1. O vacancy near the amorphous HfO₂/amorphous SiO₂ interface (model 2), 1.0 Å into the amorphous HfO2 from interface 1, total charge +2, reaction: H in the O vacancy + H on a nearby anion → the vacancy + H2: HISS (remark: one path at one site in one model; not checked against measurements) reverse activation energy 0.22 eV
2. reaction MoO₂(acac)2* → MoO(acac)2* + O* on Mo(110) precovered with 4.6 H per nm², 1.75 nm² cell, acac: acetylacetonate: r2SCAN+rVV10//rev-vdW-DF2 (remark: the same calculation in rev-vdW-DF2 missed its lab check on clean surfaces' barriers; an adsorbed state may be short-lived) forward activation barrier from the adsorbed reactant 0.27 eV
3. gallium zinc oxide (amorphous, 5 Ga per 1 Zn), O atom (bonded to 3 Ga; 3.46 Å from the defect) at interstitial H (charge -1; as H on metal; nearest metals Ga at 1.6 Å, Ga at 2.7 Å, Ga at 3.2 Å, Ga at 3.2 Å and Zn at 3.4 Å): r²SCAN (remark: such values missed their lab check; a learned potential made the glass; usually not the lowest form at this charge; includes a lasting rearrangement of the glass; the sign means little, as η is near 1) ¹⁷O NMR quadrupolar coupling parameter C_Q -3.93 MHz, quadrupole asymmetry parameter η 0.92
4. O vacancy with added N near the amorphous SiO₂/amorphous InGaZnO₄ interface, 2.2 Å into the amorphous InGaZnO4 from interface 2: r²SCAN (remark: one site in one model; a metastable level in HSE06; the glass itself may hold the carrier; the passivant doesn't stay bonded at the defect; the defect moves or rebonds away from this site; includes a wider rearrangement of the stack; an unsure charge correction; the same calculation in HSE06 missed its lab check) +4/+3 CTL referenced to the VBM of amorphous InGaZnO₄ 0.99 eV
5. initially clean Cu(110) with 8.4 Br atoms added per nm², recoil ejection of Br from the surface, kick along the outward normal to the Br atom, which has 5 Br-Cu bonds to the surface and lies 0.16 Å below the highest atom, 0.72 nm² cell at 0 K, one trajectory after a recoil of 3.157 eV: r2SCAN molecular dynamics (remark: may be off, as the trajectory didn't conserve energy well) change in potential energy ΔU at t = 221.01 fs 2.51 eV
6. monoclinic Ga₂O₃, fluorine dopant on an oxygen site adjacent to a zinc dopant on a gallium site, charge +1, spin 1/2, on the Ga site with 4 O at a mean 1.84 Å and the O site with 3 Ga at a mean 1.91 Å, about C1 symmetry, nucleus: O with 2 Ga at 1.90 to 2.03 Å and 1 Zn at 1.96 Å, with the most spin: HSE06 isotropic part of the ¹⁷O hyperfine tensor -70.5 MHz, ¹⁷O anisotropic hfi parameter (A∥ − a)/2 -107 MHz, electric quadrupole interaction constant eQV_zz/h of O-17 -8.89 MHz, η 0.29, atomic spin population (Voronoi partitioning) 0.679 electrons, l = 0 projected spin population in the atom's PAW sphere 0.013 electrons
7. hexagonal Pd₂Si [P6̄2m], niobium dopant on a silicon site, the lowest of the inequivalent sites: r²SCAN Bader charge on Nb 1.45 e, local magnetic moment on Nb 0 μ_B, relaxation volume 8.8 Å³, shortest Nb-Pd interatomic distance 2.58 Å, shortest Nb-Si interatomic distance 2.84 Å
8. the gas-phase ion-pair formation e⁻ + Se(NMe2)2 → Se(NMe2)⁻ + NMe2⁺ (rearranged) + e⁻: r2SCAN-D4//ωB97X-D3(BJ) (remark: not checked against measurements) thermochemical threshold Eth(0 K) 6.20 eV